DFT results

Q: What does OFR2 give for Hf6PtAl2 (space group P-62m, no. 189) (at 4 gigapascals)?
A: The density of states within about 0.2 eV of the Fermi energy is 0.789 states/eV per atom.

Q: What does DFT-HSE06 give for Sc3Pt2Al (space group Immm, no. 71)?
A: The density of states within about 0.2 eV of the Fermi energy is 0.474 states/eV per atom, the VRH shear modulus G is 41.63 GPa, the modulus of elasticity (Hill average) is 111.4 GPa, the isotropic Poisson ratio (VRH) is 0.339, the longitudinal wave velocity of the polycrystalline aggregate is 4.596 km/s and the aggregate shear-wave velocity VS is 2.271 km/s.

Task: estimate the DFT-HSE06 result for TaAu2Al (space group P63/mmc, no. 194).
Answer: density of states within about 0.2 eV of the Fermi energy 0.287 states/eV per atom

Task: estimate the BLYP result for Ta2Nb2CN (space group Pm) (on the lattice of Ta2V2CN).
Answer: density of states within about 0.2 eV of the Fermi energy 0.373 states/eV per atom

Q: What does AM05 give for TaZrMn4 (space group F-43m, no. 216)?
A: The density of states within about 0.2 eV of the Fermi energy is 1.304 states/eV per atom, the degree of spin polarisation around EF is 13.69 % and the largest local magnetic moment (spin contribution) is 0.736 μ_B.

Q: What does AM05 give for ReAg8 (space group I4/mmm, no. 139)?
A: The density of states within about 0.2 eV of the Fermi energy is 0.624 states/eV per atom, the degree of spin polarisation around EF is -20.82 % and the largest local magnetic moment (spin contribution) is 1.819 μ_B.

Q: What does DFT-r2SCAN give for CaCd5 (space group P6/mmm, no. 191) (keeping the CaAu5 lattice)?
A: The density of states within about 0.2 eV of the Fermi energy is 0.319 states/eV per atom, the orientationally averaged unscreened plasma frequency is 5.877 eV, the ab-plane unscreened plasma frequency is 5.544 eV, the ωp ∥ c is 6.492 eV, the ρ × λ (directional average) is 13.99 10⁻¹⁶ Ω m² and the basal-plane resistivity scaling figure of merit (ρ0λ) is 14.80 10⁻¹⁶ Ω m².

Task: estimate the HSE12s result for Fe2Si (space group P-3m1, no. 164) (+1.5% shear deformation between [0001] and [11-20]).
Answer: density of states within about 0.2 eV of the Fermi energy 0.304 states/eV per atom, degree of spin polarisation around EF -21.82 %, largest local magnetic moment (spin contribution) 3.298 μ_B, strain energy -26.96 meV per atom and shear stress τ -0.495 GPa

Q: What does DFT-HSE06 give for IrPdCuGa (space group F-43m)?
A: The density of states within about 0.2 eV of the Fermi energy is 0.257 states/eV per atom and the mean Fermi velocity ⟨vF⟩ is 7.514 10⁵ m/s.

Q: What does OFR2 give for Sc2GeSe (space group R-3m, no. 166) (+1.12% shear deformation between [0001] and [1-100])?
A: The density of states within about 0.2 eV of the Fermi energy is 0.183 states/eV per atom, the mean Fermi velocity ⟨vF⟩ is 5.429 10⁵ m/s, the strain energy is 0.476 meV per atom and the shear stress τ is 0.747 GPa.

Task: estimate the LDA (VWN) result for WCrN (space group P4/nmm, no. 129).
Answer: density of states within about 0.2 eV of the Fermi energy 0.523 states/eV per atom

Task: estimate the DFT-HSE06 result for SnVSe2Te2 (space group P3m1).
Answer: density of states within about 0.2 eV of the Fermi energy 0.355 states/eV per atom, degree of spin polarisation around EF 17.04 % and largest local magnetic moment (spin contribution) 1.434 μ_B

Task: estimate the BEEF-vdW result for TiNiAgAl (space group F-43m, no. 216) (at 8 gigapascals).
Answer: density of states within about 0.2 eV of the Fermi energy 0.544 states/eV per atom and mean Fermi velocity ⟨vF⟩ 3.188 10⁵ m/s

Task: estimate the DFT-PBEsol result for TiHfTaGe6 (space group P2).
Answer: density of states within about 0.2 eV of the Fermi energy 0.302 states/eV per atom

Q: What does mBEEF give for LaAu4Sb (space group F-43m, no. 216) (remark: doubtful: the average over energy may be far from the value at the Fermi level itself, and can even change the other way)?
A: The density of states within about 0.2 eV of the Fermi energy is 0.262 states/eV per atom.

Task: estimate the DFT (LDA) result for ReCrB2 (space group Amm2, no. 38).
Answer: density of states within about 0.2 eV of the Fermi energy 0.610 states/eV per atom and mean Fermi velocity ⟨vF⟩ 4.280 10⁵ m/s

Task: estimate the DFT-r2SCAN result for Pd3Cu2Ge (space group Cmmm, no. 65) (-3% uniaxial deformation along [010], cell otherwise fixed).
Answer: density of states within about 0.2 eV of the Fermi energy 0.239 states/eV per atom, strain energy 9.499 meV per atom and uniaxial normal stress (compression negative) -7.724 GPa

Task: estimate the rSCAN result for Sn3Ge5 (space group P-4m2, no. 115).
Answer: density of states within about 0.2 eV of the Fermi energy 0.029 states/eV per atom

Q: What does DFT-r2SCAN give for Au2CuSbSe4 (space group I-42m, no. 121) (at 0.5 gigapascals)?
A: The density of states within about 0.2 eV of the Fermi energy is 0.418 states/eV per atom.

Task: estimate the optB86b-vdW result for Sc2NbZn (space group P4/mmm, no. 123).
Answer: density of states within about 0.2 eV of the Fermi energy 0.964 states/eV per atom and mean Fermi velocity ⟨vF⟩ 2.745 10⁵ m/s

Q: What does r2SCAN+SOC give for Pt2Si (space group I4/mmm) (+2% uniaxial strain along [001], other dimensions held)?
A: The density of states within about 0.2 eV of the Fermi energy is 0.244 states/eV per atom, the mean Fermi velocity ⟨vF⟩ is 10.38 10⁵ m/s, the strain energy is 5.479 meV per atom and the uniaxial normal stress (compression negative) is 5.516 GPa.

Q: What does r2SCAN+D3(BJ) give for CuSiSO2 (space group Pmc21, no. 26)?
A: The density of states within about 0.2 eV of the Fermi energy is 0.301 states/eV per atom and the degree of spin polarisation around EF is -73.38 %.

Q: What does DFT-PBEsol give for Ti5Ta (space group P-1, no. 2)?
A: The density of states within about 0.2 eV of the Fermi energy is 1.516 states/eV per atom, the VRH shear modulus G is 38.44 GPa, the modulus of elasticity (Hill average) is 104.6 GPa, the isotropic Poisson ratio (VRH) is 0.360, the longitudinal wave velocity of the polycrystalline aggregate is 5.037 km/s and the aggregate shear-wave velocity VS is 2.355 km/s.

Task: estimate the MS0 result for In2AlNAs2 (space group P3m1, no. 156) (keeping the In2AlNSb2 lattice).
Answer: density of states within about 0.2 eV of the Fermi energy 0.118 states/eV per atom